monoclinic TaAs2 (20-1) grown on FeB-type TiB (001) / r2SCAN+rVV10 / separation work: 3.15 J/m² / minimum interfacial distance: 2.09 Å / contact potential difference Φ(film) − Φ(substrate): 1.36 eV
Fm-3m Al(100) on I4/mcm CoSn2(110) / r2SCAN+rVV10 / separation work: 1.89 J/m² / minimum interfacial distance: 2.36 Å / contact potential difference Φ(film) − Φ(substrate): -0.130 eV
zirconium tin carbide MAX phase / r2SCAN+rVV10 / volumetric mass density: 7.25 g/cm^3 / energy relative to competing phases: -16 meV atom⁻¹ / cohesive energy E_c: 6.70 eV per atom / DOS at E_F: 0.39 per eV per atom [measured: density 7.16 g/cm³]
hexagonal Hf (10-10) grown on orthorhombic MgGeN2 (100) / r2SCAN+rVV10 (remark: this method failed a lab check: work of separation) / separation work: 3.98 J/m²
La6Al3S14 (P3) / r2SCAN / formation enthalpy: -2.06 eV per atom
chalcopyrite AgGaTe2 (101) with a delafossite PtCoO2 (01-12) overlayer / r2SCAN+rVV10 with HSE06 band edges (remark: this method failed a lab check: a barrier's change between two metals on one substrate) / barrier height Φ_Bn: 0.580 eV / barrier height Φ_Bp: 0.478 eV
orthorhombic Cu2GeTe3 (010) grown on cubic InP (100), lattice match 2 / r2SCAN+rVV10 / minimum interfacial distance: 2.23 Å / interface dipole barrier: -0.858 eV
hexagonal Re (10-10) grown on pyrite-type PtAs2 (100) / r2SCAN+rVV10 / minimum interfacial distance: 2.47 Å / interface dipole barrier: -0.343 eV
cubic ZrO2 (111) grown on hexagonal Ba4Ta2O9 (0001) / r2SCAN+rVV10 / separation work: 0.235 J/m² / minimum interfacial distance: 3.19 Å / interface dipole barrier: -0.00943 eV
Pt (111)/fluorite-type BaF2 (111) interface / r2SCAN+rVV10 with HSE06 band edges / barrier height Φ_Bn: 4.54 eV
body-centered cubic Ta (110) grown on cubic ZrO2 (111) / r2SCAN+rVV10 / minimum interfacial distance: 2.08 Å / interface dipole barrier: 0.949 eV
I4/mmm La2BiO2(101) on Fm-3m Cu(100) / r2SCAN+rVV10 / separation work: 1.68 J/m² / minimum interfacial distance: 2.57 Å / contact potential difference Φ(film) − Φ(substrate): -1.30 eV